Calculations on a Zn atom (neighbours O at 1.90, 1.90, 2.04 and 2.13 Å; nearest metal Ga at 2.91 Å) in a-InGaZnO$_4$ (cooling rate 3 K/ps) (pristine structure from quench run 5) with LAK ΔSCF on r²SCAN geometries (remark: not checked against measurements; a learned potential made the glass) yield a core-level Zn 2p binding-energy shift (relative to its element's mean in the defect-free film) of 0.10 eV.